Computed values

| Formula | Symmetry | Case | Theory | Remark | Result | measured |
|---|---|---|---|---|---|---|
| RuNi4Al5 | P4/m | - | PBEsol | - | E_form -0.68 eV/atom | - |
| Pb3O4 | Pbam | - | r2SCAN+rVV10 | - | computed largest E_g near the Fermi energy 1.320 eV; computed energy gap between occupied and unoccupied states 1.320 eV | Pb3O4 (red lead, P42/mbc): band gap = 2.25 eV |
| Ti3NiPt3Bi4 | Cm | - | r2SCAN | - | E_form -0.52 eV/atom | - |
| Pb2SnS2Se | P-3m1 | As atom occupying a Se lattice site (AsSe), sublattice concentration 1/4 | LDA | doubtful | ΔE_sub 1.18 eV | - |
| HgSiO3 | R-3c | - | r2SCAN | - | optical absorption threshold at 10 per micron 3.535 eV; reflectivity at 589 nm 14.72 %; refractive index at 589 nm 2.245; 589 nm extinction coefficient 0.004; refractive index at 193 nm 2.224; 193 nm extinction coefficient 0.571 | - |
| RbK2TiCl6 | R-3 | - | r2SCAN | - | E_form -2.13 eV/atom | - |
| epsilon-Co3N | - | S atom occupying a N lattice site (SN), sublattice concentration 1/6 | r2SCAN+rVV10 | - | density of states within about 0.4 eV of the Fermi energy 0.857 states/eV per atom; spin polarisation near the Fermi level -56.85 %; net spin magnetization integrated over the cell 21.68 μB; maximum spin magnetic moment on a single atom 1.363 μB | - |
| LaRh2Zn5 | Immm | (010) facet, 11.2 Å thick | r2SCAN+D3(BJ) | - | computed energy band gap 0.00 eV | - |
| TiNi2Si2 | P4/nmm | (100) surface, 3.6 Å film | MACE-MPA-0 (machine-learned potential) | - | E_surf 1.78 J m⁻² | - |
| Zn6SeTe5 | Cm | Hg atom occupying a Zn lattice site (HgZn) (site 3 of 6), sublattice concentration 1/18 | r2SCAN | - | computed largest E_g near the Fermi energy 1.322 eV; computed energy gap between occupied and unoccupied states 1.322 eV | - |
| Ti2TaMo2 | R-3m | - | LDA (VWN) | - | computed energy band gap 0.00 eV | - |
| ScTaCo2Bi2 | Pmn21 | - | r2SCAN | - | a-axis length 4.310 angstrom; cell parameter along the b axis 8.635 angstrom; cell length c 6.106 angstrom | - |
| Ba2Ag2NiO2Se2 | I4/mmm | As atom occupying a Se lattice site (AsSe), sublattice concentration 1/8 | HSE06 | doubtful | spin polarisation near the Fermi level 8.35 % | - |
| WTaMoRu5 | Cm | - | LDA (VWN) | - | density of states within about 0.4 eV of the Fermi energy 0.890 states/eV per atom | - |
| Ga2TeSe4 | I4/m | - | HSE06 | - | polycrystalline shear modulus in the Voigt-Reuss-Hill approximation 18.35 GPa; E_Hill 38.89 GPa; elastic modulus C11 40.68 GPa; elastic modulus C12 -15.33 GPa; elastic modulus C13 6.14 GPa; elastic modulus C33 80.37 GPa | - |
| NbMoCo4 | P-3m1 | (10-10) facet, 4.0 Å thick | PBEsol | - | density of states within about 0.2 eV of the Fermi energy 1.263 states/eV per atom; spin polarisation near the Fermi level -12.45 % | - |
| ordered Ba0.5Ca0.5N2 | C2 | - | HSE06 | - | computed energy band gap 0.00 eV | - |
| W3Cr2 | P4/mmm | - | r2SCAN+rVV10 | - | density of states within about 0.2 eV of the Fermi energy 0.498 states/eV per atom | - |
| GdS2 | P21/c | (001) facet, 3.9 Å thick | HISS | - | computed energy band gap 3.85 eV | - |
| VCo9Al2 | P4/mmm | neutral Al on the vanadium site (Al_{V}), supercell of 48 atoms | r2SCAN | doubtful: two programs disagree under PBEsol | net spin magnetization integrated over the cell 46.55 μB | - |
| HfRhGe | P-62m | (10-10) facet, 5.7 Å thick | HSE06 | - | density of states within about 0.2 eV of the Fermi energy 0.424 states/eV per atom | - |
| SrSnTeO6 | P312 | (11-20) facet, 5.3 Å thick | rVV10 | - | valence band maximum below the vacuum level 6.26 eV | - |
| NbPd9Ag2 | P4/mmm | In atom occupying a Pd lattice site (InPd) (site 1 of 4), sublattice concentration 1/18 | r2SCAN+SOC | - | density of states within about 0.4 eV of the Fermi energy 0.782 states/eV per atom | - |
| CuC4NH3I | P-1 | Au atom occupying a Cu lattice site (AuCu), sublattice concentration 1/4 | PBEsol+D3(BJ) | doubtful: it includes the strain energy of another functional's geometry | ΔE_sub 0.82 eV | - |
| Ca2MgIn6 | - | slab model of the (10-10) surface, approximately 11 Å thick, indexed in the ordered unit cell, with Ga on the outermost In sites | optB88-vdW | - | density of states within about 0.2 eV of the Fermi energy 0.394 states/eV per atom | - |
| LaPtPdIn | P-6m2 | - | PET-MAD-S 1.6 (machine-learned potential) | - | volume per atom 22.0 Å³ per atom | - |
| MgZn2F6 | P-31m | (10-10) facet, 4.4 Å thick | HSEsol | - | E_vac − E_CBM 2.79 eV | - |
| Fe2Pd6Cu | Fmmm | (100) facet, 7.8 Å thick | PBEsol | - | computed energy band gap 0.00 eV | - |
| CsCoF3 | P63/mmc | (11-20) facet, 9.3 Å thick | HSE06 | - | magnetic moment 0.60 μB/atom | - |
| RhCoAl2 | Fm-3m | neutral Rh on the Co site (RhCo), supercell of 32 atoms | HSE06 | doubtful | density of states within about 0.4 eV of the Fermi energy 0.216 states/eV per atom | - |
| HfTe3 | P21/m | Nb substituting for Hf, 1 in 8 | rVV10 | doubtful | ΔE_sub 1.03 eV | - |
| CsRbH2Cl4 | I422 | (100) facet, 7.2 Å thick | HSE06 | - | vertical distance between the film's topmost and bottommost nuclei 5.993 angstrom; closest atom–atom distance 1.365 angstrom | - |